Simulation summary

Compound & Symmetry & Case & Theory & Remark & Result \\
\hline
Ta$_4$Nb$_5$ & P$\bar{3}$m1, no. 164 & (10$\bar{1}$0) surface plane, t$_{film}$ = 8.0 Å & r2SCAN+SOC & doubtful: it includes the strain energy of another functional's geometry & γ$_{surf}$ 2.63 J/m^2 \\
BaPbTa$_2$O$_6$ & Cmmm, no. 65 & - & DFT (r2SCAN) & - & lattice constant a 5.760 Å; lattice parameter b 5.769 Å; lattice constant c 8.159 Å \\
BiSeO$_3$Cl & P2$_1$2$_1$2$_1$, no. 19 & neutral F$_{\mathrm{i}}$, 24-atom simulation cell & DFT (PBEsol) & - & total spin moment per cell 1 μB; largest single-site spin moment (m$_{max}$) 0.133 μB \\
Sc$_5$Al$_3$Ir$_4$Co$_2$Ni$_2$ & Pm, no. 6 & - & DFT (r2SCAN) & - & average distance from Sc to its 8 nearest neighbors 2.689 Å; average distance from Al to its 8 nearest neighbors 2.673 Å \\
Cu8Al & - & (100) film, about 8 Å thick ({110} on the underlying cubic axes), with Ni for the outermost Cu & hybrid DFT (HSE06) & - & work function Φ 4.41 eV \\
GeTiTe$_3$ & R$\bar{3}$, no. 148 & - & r2SCAN+D3(BJ) & doubtful & volume per atom 28.3 Å3/atom \\
SrHBr2 & Pm & - & RPA@r2SCAN & - & formation energy -1.89 eV atom⁻¹ \\
CaZnAsCl & R$\bar{3}$m, no. 166 & 2D sheet, 2-layer slab & HSE06+D3 & - & cleavage energy 0.18 J/m^2 \\
Cs2Na2MgCd3Sb4 & Cm & - & DFT (r2SCAN) & - & formation energy -0.53 eV atom⁻¹ \\
Al$_2$Te$_3$ & Cc, no. 9 & (010) surface plane, t$_{film}$ = 19.0 Å & rev-vdW-DF2 & - & EA 4.14 eV \\
BaPtAl$_2$ & R3m, no. 160 & (11$\bar{2}$0) surface plane, t$_{film}$ = 4.4 Å & hybrid DFT (HSE06) & doubtful: it includes the strain energy of another functional's geometry & γ$_{surf}$ 0.91 J/m^2 \\
VW$_4$Si$_3$ & I4/mcm, no. 140 & (100) surface plane, t$_{film}$ = 9.6 Å & r2SCAN+SOC & - & DOS within ~0.2 eV of E$_F$ 0.639 states/eV per atom \\